Computed values

Q: What does PBEsol give for InGaBP3 [Cm]?
A: The K0 is 94 GPa.

Q: What does r²SCAN+D3(BJ) give for the niobium oxide Nb2O5 [#59]?
A: The highest Γ-point phonon frequency of the simulation cell is 984.8 cm^-1.